Computed values

According to r2SCAN, hcp Ag (space group P63/mmc) (at 1.5 GPa) has an e-ph resistivity at 300 K (I ∥ ab) of 1.804 uOhm cm, a phonon-limited resistivity along the c axis at 300 K of 1.837 uOhm cm, a dimensionless electron–phonon coupling λel-ph of 0.141 and an average distance an electron travels between collisions at 300 K of 48.11 nm. When Ag (Fm-3m) at ambient pressure is measured, the resistivity is 1.63 μΩ cm (293 K) and the electron–phonon coupling constant is 0.1 (empirical, from tunnelling, Tc and specific heat). When Ag (fcc, Fm-3m) at ambient pressure is measured, the resistivity is 1.61 μΩ cm (298 K).